Crystal  Case  Theory  Remark  Result
initially bare Nb(110), after adsorbing 9.8 S per nm²  0.92 nm² cell  r2SCAN+rVV10  a rebuilt layer, which a real surface needn't reach  mean Bader charge before the modification, lifted surface Nb bonded to 6 S of the added atoms -0.10 e; final mean Bader charge on lifted surface Nb with 6 bonds to added S 1.40 e; initial (pre-modification) average length of the surviving Nb–Nb back bonds of a lifted surface Nb that gains 6 S from the added atoms 2.852 Å; mean interatomic distance r(Nb–Nb) in the intact back bonds once the surface is modified, for a lifted surface Nb with 6 added S attached 2.980 Å
ZrN(100) slab, initially bare, with O surface coverage of 14.3 atoms per square nanometre  0.84 nm² surface cell  r2SCAN+rVV10  a rebuilt layer, which a real surface needn't reach; the slab may be too thin  mean net atomic charge (Bader) before modification, surface Zr that gains 1 added O neighbors 1.91 e; post-modification mean Bader charge of surface Zr bound to 1 added O 2.34 e; initial mean bond distance to back-bonded N neighbors, intact bonds, for surface Zr that takes up 1 added O 2.306 Å; average length of the unbroken Zr–N back bonds after surface modification, for surface Zr atoms with 1 added O attached 2.120 Å
hydroxylated α-Al2O3(1-102), with 4.1 terminal OH and 4.1 bridging OH per nm², after adsorbing 1.6 HF per nm²  1.22 nm² cell  r2SCAN+rVV10  the starting surface has a lower form  mean net atomic charge (Bader) before modification, surface Al that gains 1 added F neighbors 2.60 e; post-modification mean Bader charge of surface Al bound to 1 added F 2.61 e; initial mean bond distance to back-bonded O neighbors, intact bonds, for surface Al that takes up 1 added F 1.969 Å; average length of the unbroken Al–O back bonds after surface modification, for surface Al atoms with 1 added F attached 1.934 Å
(0001̄) face of 4H-SiC with one H on each top C atom, after adsorbing 3.1 HCl units per nm²  0.98 nm² surface cell  r2SCAN+rVV10  a rebuilt layer, which a real surface needn't reach; on the hexagonally stacked one of this polytype's two terraces  mean Bader charge before the modification, lifted surface Si bonded to 3 Cl of the added atoms 2.91 e; final mean Bader charge on lifted surface Si with 3 bonds to added Cl 2.95 e; mean d(Si–C) of intact back bonds before modification (lifted surface Si bearing 3 added Cl) 1.873 Å; average length of the remaining back bonds to C on the modified surface, for lifted surface Si binding 3 added Cl 1.844 Å
initially bare Si0.5Ge0.5(100), with buckled dimers (p(2×2)), after adsorbing 4.9 HF per nm²  1.23 nm² cell  r2SCAN+rVV10  a rebuilt layer, which a real surface needn't reach; one random arrangement of the alloy  mean Bader charge before the modification, lifted surface Si bonded to 3 F of the added atoms 0.21 e; final mean Bader charge on lifted surface Si with 3 bonds to added F 2.60 e
W(110) + 0.5 ML O (2×1, 3-fold hollow) + 14.2 Cl(ads) per nm²  1.13 nm² surface cell  r2SCAN+rVV10  a rebuilt layer, which a real surface needn't reach  mean net atomic charge (Bader) before modification, surface W that gains 1 added Cl neighbors 0.46 e; post-modification mean Bader charge of surface W bound to 1 added Cl 0.71 e; mean bond length before surface modification of the W–O and W–W backbonds that stay unbroken (surface W that binds 1 of the added Cl atoms) 2.613 Å; average intact back-bond distance to O and W on the modified surface, for surface W coordinated by 1 added Cl 2.631 Å
Si(111)-(2×2) adatom/rest-atom model + 5.9 HBr/nm² (adsorbed on the bare surface)  1.53 nm² surface cell  r2SCAN+rVV10  a rebuilt layer, which a real surface needn't reach  mean net atomic charge (Bader) before modification, surface Si that gains 1 added H neighbors 0.03 e; post-modification mean Bader charge of surface Si bound to 1 added H 0.76 e; average initial length of the Si–Si back bonds left unbroken by the modification, for surface Si atoms that bond to 1 added H 2.383 Å; average backbond length to Si after the modification for surface Si bound to 1 of the added H (intact backbonds only) 2.345 Å
F-adsorbed Ir(100) (θ = 27.2 F/nm², initially adsorbate-free surface)  1.18 nm² surface cell  r2SCAN+rVV10  a rebuilt layer, which a real surface needn't reach  mean net atomic charge (Bader) before modification, surface Ir that gains 1 added F neighbors 0.04 e; post-modification mean Bader charge of surface Ir bound to 1 added F 0.32 e; average initial length of the Ir–Ir back bonds left unbroken by the modification, for surface Ir atoms that bond to 1 added F 2.696 Å; average backbond length to Ir after the modification for surface Ir bound to 1 of the added F (intact backbonds only) 2.697 Å
OH-terminated MgO(111) (initial bridging hydroxyl density 13.1 nm⁻²) with 9.8 OH/nm² exchanged for Br  0.92 nm² surface cell  r2SCAN+rVV10  a rebuilt layer, which a real surface needn't reach  mean Bader charge before the modification, lifted surface Mg bonded to 4 Br of the added atoms 1.75 e; final mean Bader charge on lifted surface Mg with 4 bonds to added Br 1.69 e
initially bare tetragonal SrTiO3(001), SrO-ended, after replacing 14.9 O per nm² by S  1.21 nm² surface cell  r2SCAN+rVV10  a rebuilt layer, which a real surface needn't reach; the slab may be too thin  mean Bader charge before the modification, lifted surface Ti bonded to 5 S of the added atoms 2.32 e; final mean Bader charge on lifted surface Ti with 5 bonds to added S 1.97 e; mean d(Ti–O) of intact back bonds before modification (lifted surface Ti bearing 5 added S) 1.948 Å; average length of the remaining back bonds to O on the modified surface, for lifted surface Ti binding 5 added S 1.839 Å
AlN(0001) with every outermost Al singly capped (OH:H₂O = 3:1), after adsorptive uptake of 6.0 HF nm⁻²  1.00 nm² surface cell  r2SCAN+rVV10  a rebuilt layer, which a real surface needn't reach; the polar slab has an unscreened field; the starting surface has a lower form  mean net atomic charge (Bader) before modification, surface Al that gains 1 added F neighbors 2.52 e; post-modification mean Bader charge of surface Al bound to 1 added F 2.53 e; initial mean bond distance to back-bonded N neighbors, intact bonds, for surface Al that takes up 1 added F 1.900 Å; average length of the unbroken Al–N back bonds after surface modification, for surface Al atoms with 1 added F attached 1.883 Å